First-principles data

unsupported 5-cation-layer Hf0.5Zr0.5O2 (211) slab cleaved from the antipolar Pbca phase, indexed on a 10.0 × 5.2 × 5.1 Å cell, Hf and Zr in alternate planes, with 4 H2O taken up on each face per 90 Å² cell
functional: r²SCAN+rVV10
remark: not checked against measurements
surface stress along the cell's 7.29 Å edge (positive if tensile): 1.99 N/m
surface stress perpendicular to the cell's 7.29 Å edge (positive if tensile): 2.32 N/m
magnitude of the shear surface stress along the cell's 7.29 Å edge: 0.17 N/m